PBEsol+DMFT gives Cr1 Ge1 Ta1 in P-62m a long-time d-shell moment in the paramagnet (maximum over sites) of 0.301 Bohr magnetons, an instantaneous d-shell moment (maximum over sites) of 1.943 Bohr magnetons and a mass enhancement factor of 1.287.

PBEsol+DMFT predicts that W substituting for Mo in Cu2MoSe4 in I-42m (1 in 5) has a long-time d-shell moment in the paramagnet (maximum over sites) of 0.005 Bohr magnetons and an instantaneous d-shell moment (maximum over sites) of 1.754 Bohr magnetons.